Simulation summary

Q: What does PET-OMAD-S (machine-learned potential) give for the neutral N interstitial in Zn3PdPt2Zr3 (P31m, No. 157) (27-atom cell, from the pure elements)?
A: The defect formation energy is -0.55 eV.